Computed values

| crystal | symmetry | system | method | remark | isotropic ²⁷Al HFCC [MHz] | ²⁷Al anisotropic hyperfine constant b (A∥ = a + 2b) [MHz] |
|---|---|---|---|---|---|---|
| α-aluminum oxide | R-3c | defect pair of a Ga substitutional on Al and a N substitutional on O, charge 0, spin 1/2, about C1 symmetry, nucleus: Al with 5 O at 1.84 to 2.02 Å and 1 N at 2.03 Å, 2.03 Å from the atom with the most spin | PBEsol on HSE06 geometries | the isotropic part lacks core polarization | 3.96 | 3.27 |
| aluminum nitride | - | defect pair of a Ge substitutional on Al and a Li substitutional on Al, charge +1, spin 1, about C1 symmetry, nucleus: Al with 4 N at 1.87 to 1.90 Å, 4.62 Å from the atom with the most spin | DD-PBE0 on HSE06 geometries | the ground state is unsure; the isotropic part lacks core polarization | -12.9 | 0.51 |